Computed values

According to DFT (r2SCAN), tetragonal Ag1 Cu1 Ir2 (space group P4/mmm) has a volumetric mass density of 16.04 g/cm3, a mean distance to the closest neighbouring atom of 2.640 angstrom, a lattice parameter along the a axis of 2.659 angstrom, a unit cell dimension c of 8.138 angstrom and a mean bond length between the Ag site and its 12 nearest neighbours of 2.828 angstrom.

According to Stillinger-Weber (force field), Hg4SSeTe2 (space group P3m1) has a stiffness matrix element C44 of 15.25 GPa, a Poisson's ratio (Voigt–Reuss–Hill average) of 0.350, a longitudinal sound speed in the polycrystalline material of 2.946 km s⁻¹, a S-wave velocity of the polycrystalline material of 1.416 km s⁻¹ and an elastic Debye temperature θ_D of 152.7 K.

At the DFT (r2SCAN) level, Mg4Sn3GeN8 (space group P1) shows a total (electronic + ionic) dielectric constant of 9.4.

At the MS0 level, monoclinic Se2 Sn1 Te2 Zr1 (space group C2/m) shows a V/N of 29.0 Å³ per atom.

According to LDA (VWN), tetragonal Al1 As1 Ga2 P2 (space group I4̄m2) (-2.25% (001) biaxial strain) has a calculated direct band gap of 1.385 eV.

According to MACE-MPA-0+D3(BJ) (machine-learned potential), HgTeS2 (space group C2/m) (remark: doubtful: it relaxed to a cell whose proportions differ from the given one's by over 8%) has a highest zone-center phonon frequency of the computed cell of 325.1 cm-1.

At the rVV10+SOC level, PbCdSe2 (space group P-4m2) shows a V/N of 34.8 Å³ per atom.

According to PBEsol+SOC, rhombohedral Mo1 Se6 Ti1 V2 (space group R3) (remark: doubtful) has a DOS within ~0.2 eV of E_F of 0.626 states/eV per atom, a highest spin moment of any atom of 1.783 μB and a maximum absolute local orbital moment of 0.027 μB.

According to DFT (r2SCAN), orthorhombic Ga1 Mg2 N4 P1 (space group Pmn2₁) (+0.8% (001) biaxial strain) has a lowest optical phonon frequency at Γ (imaginary shown as negative) of 155.7 cm-1, a mean high-frequency relative permittivity of 4.385 and an isotropically averaged refractive index n(λ → ∞) of 2.094.

According to DFT (r2SCAN), Ir3Au (space group Cmmm) has a volumetric mass density of 21.53 g/cm3, a mean distance to the closest neighbouring atom of 2.761 angstrom, a lattice parameter along the a axis of 5.531 angstrom, a lattice parameter b of 7.789 angstrom, a unit cell dimension c of 2.770 angstrom and a mean bond length between the Ir site and its 12 nearest neighbours of 2.763 angstrom.

At the PBEsol0 level, orthorhombic Ba1 Cu1 La1 Se3 (space group Cmcm) shows a lowest optical phonon frequency at Γ (imaginary shown as negative) of 44.60 cm-1.

At the hybrid DFT (HSE06) level, trigonal Al3 Au2 Cu1 (space group P3̄m1) shows a calculated energy gap of 0.00 eV.

According to DFT (r2SCAN), orthorhombic La1 Pd1 Rh1 Ti2 (space group Fmm2) has a V/N of 20.4 Å³ per atom.

According to WC, monoclinic Pb3 Se2 Te1 (space group P2₁/m) (remark: doubtful: it includes the strain energy of another functional's geometry) has an E_f of -0.54 eV atom⁻¹.

According to HSE06+D3(BJ), monoclinic Hf1 Pt3 S3 Se5 (space group Pm) (remark: doubtful: it includes the strain energy of another functional's geometry) has an E_f of -0.72 eV atom⁻¹.

According to DFT (r2SCAN), Ga3Al2Bi3Sb2 (space group C2) (+1.6% biaxial strain in the (001) plane) has a lowest optical phonon frequency at Γ (imaginary shown as negative) of 55.04 cm-1.